[r2SCAN+rVV10] vanadium molybdenum selenide (V₄MoSe₁₀) (space group R3m): volume = 20.5 Å^3/atom